Computed values

Al2AsSb (P1), neutral antimony on the aluminum site (Sb_Al) (site 2 of 6), 24-site supercell, all Δμ = 0 relative to the elemental phases
functional: RPBE+D3
remark: doubtful: it includes the strain energy of another functional's geometry
defect formation energy: 1.81 eV

W4Ni3 (Fmm2)
functional: DFT-PBE
lattice constant a: 3.381 Å
lattice constant b: 4.141 Å
lattice constant c: 27.94 Å

Ga5InN6 (P3m1), Si substituting for Ga (site 1 of 5), 1 in 15
functional: r2SCAN+rVV10
computed widest gap near the Fermi level: 0.692 eV
computed gap between filled and empty levels: 0.000 eV

SnPbI6 (R3)
functional: r2SCAN+D3(BJ)
mean electron mass: 0.89 electron masses

ZrHf3C3N (Pmmm), neutral carbon monovacancy (V_C) (next to 6 Hf), 32-site supercell, all Δμ = 0 relative to the elemental phases
functional: revTPSS
remark: doubtful: it includes the strain energy of another functional's geometry
defect formation energy: 2.05 eV

m-ZrO2, (001) surface, 10.6-Å-thick slab
functional: HSE06@PBE
electron affinity: 2.54 eV
expt.: ZrO2 (phase not stated): electron affinity 2.07 eV

W2MoS4Se2, sheet
functional: WC
electron affinity: 4.01 eV

TaTiSi2 (Immm)
functional: PET-MAD-S 1.6 (machine-learned potential)
energy of formation: -0.38 eV per atom

SnC (P63mc), neutral Sn vacancy (site 4 of 4), 48-atom cell
functional: DFT-PBEsol
remark: doubtful: the moment doesn't fit the electron count, so bands are partly filled on this k-mesh
net spin moment of the cell: 2.862 μB
largest spin moment on one atom: 0.450 μB

Al2CO (P-6m2), (11-20) surface, 6.9-Å-thick slab
functional: DFT-PBEsol
electron affinity: 3.01 eV

Ga3AlBe2O8 (Pm)
functional: MACE-MPA-0 (machine-learned potential)
volume: 11.4 Å³ per atom

AlGa2As3 (Cm), neutral oxygen in an interstitial position (O_i), 30-site supercell, all Δμ = 0 relative to the elemental phases
functional: DFT-PBE
remark: doubtful: it includes the strain energy of another functional's geometry
defect formation energy: -1.21 eV

Ti2SiTe6 (C2/m)
functional: DFT-PBE
energy of formation: -0.44 eV per atom

Bi2Sb4Se2Te7 (Cm), sheet, 1 layer
functional: PBE+D3
remark: doubtful
ionization potential: 5.01 eV

NbWO4 (Cm), sheet, 2 layers
functional: PBE+D3(BJ)
density of states within about 0.2 eV of the Fermi level: 0.338 states/eV per atom

Ni6GeSi5 (Pm)
functional: DFT-PBE
lattice constant a: 5.650 Å
lattice constant b: 3.288 Å
lattice constant c: 7.774 Å
density: 6.519 g/cm³
mean distance to the nearest neighbour: 2.352 Å
β of the conventional cell: 94.55 °

wurtzite AlP (P63mc), (11-20) surface, 3.9 Å film
functional: DFT-PBEsol
surface energy: 0.79 J/m²

Ga5W2, (100)-cut slab, around 14 angstroms thick, outermost gallium swapped out for aluminum
functional: r2SCAN+rVV10
work function: 4.61 eV

tetragonal LaC2 (I4/mmm)
functional: DFT-r2SCAN
density of states within about 0.4 eV of the Fermi level: 0.306 states/eV per atom

Co2Cu2Al (Imm2), (110) surface, 8.3 Å film
functional: DFT-r2SCAN
density of states within about 0.2 eV of the Fermi level: 0.539 states/eV per atom
spin polarisation near the Fermi level: -41.50 %
largest spin moment on one atom: 1.865 μB

TiZrC2 (R-3m)
functional: DFT-PBE
density of states within about 0.4 eV of the Fermi level: 0.169 states/eV per atom

ZnGeN2 (R3m), (11-20) surface, 8.0-Å-thick slab
functional: DFT-PBEsol
computed smallest direct gap: 0.448 eV
expt.: bulk ZnGeN2 (orthorhombic, Pna21): band gap 3.3 eV

HfZr2SnO8 (P-42m)
functional: DFT (LDA)
computed band gap: 3.68 eV

monoclinic CoGe (C2/m)
functional: PET-OMat-S (machine-learned potential)
energy of formation: -0.22 eV per atom